| compound | symmetry | functional | DOS(EF) [per eV per atom] |
|---|---|---|---|
| Ga3LaSr | #63 | r2SCAN meta-GGA | 0.51 |
| Ir5Rh4Cr4 | #87 | r2SCAN meta-GGA | 0.71 |
| AgPd8 | #139 | r2SCAN meta-GGA | 1.37 |
| Hf3TiZn2 | P4/mmm | r2SCAN meta-GGA | 0.65 |
| Ga3Pt4La2 | #64 | r2SCAN meta-GGA | 0.50 |
| Co5Ge2 | #185 | r2SCAN meta-GGA | 0.81 |
| Zn2Co5SiB2 | #127 | r2SCAN meta-GGA | 0.23 |
| Mo2TaTe2Se4 | #156 | r2SCAN+rVV10 | 0.15 |